* T-phase (P42/nmc) Hf0.5Zr0.5O2 (001) film with 6 layers of metal ions and vacuum on both sides, Miller indices referred to a 3.6 × 3.6 × 5.2 Å cell, alternating Hf and Zr planes, 4 H2O adsorbed per 26 Å² cell on each surface: r2SCAN on r2SCAN+rVV10 geometries (remark: not checked against measurements; it may have no barrier to the lower form; only metastable) energy relative to the bulk monoclinic (P21/c) phase and free H2O at 0 K -95.1 meV per cation
* a free-standing (101) film of 8 cation layers cut from monoclinic (P21/c) ZrO2, with 2 H2O taken up on each face per 42 Å² cell: one-shot HSE06 on r2SCAN+rVV10 orbitals and geometries (remark: not checked against measurements) energy relative to the bulk monoclinic (P21/c) phase and free H2O at 0 K 96.1 meV per cation